1. Br6KRb5 (space group Cm): HSE06 density 3.151 g cm⁻³, mean nearest-neighbour (NN) spacing 3.414 Å, lattice parameter along the a axis 8.290 Å, lattice constant b 14.36 Å, lattice constant c 8.821 Å, conventional-cell β 108.3 degrees